DFT results

According to HSE06, with r2SCAN's spin-orbit correction, chalcopyrite AgAlSe2 (I-42d) (wavelength: 355, thickness: 2000, diameter: 50, bias: 3, gap: HSE06, bands: semilocal, hole mobility: 310) (remark: with an input set by hand) has a calculated absorber energy bandgap (Eg) in the photodiode of 2.26 eV.

At the Boltzmann equation in r2SCAN level, Y2FeCrO6 (yttrium iron chromium oxide) (P21/c, monoclinic) shows a wave-like tunneling fraction of the lattice thermal conductivity at 300 K calculated with r2SCAN of 8.29 % and a mean relative phonon linewidth at 300 K (r2SCAN) of 2.1 %.

At the PBEsol, from the optical spectrum level, Tm3Sb (thulium antimonide) (P42/n, tetragonal) (wavelength: 633, thickness: 10) shows a Drude plasma energy ħω_p of 1.54 eV.

According to Boltzmann equation in r2SCAN, AgPbSbS3 (P21/c) has a r2SCAN Boltzmann-equation mean phonon linewidth relative to frequency at 300 K of 9.93 %.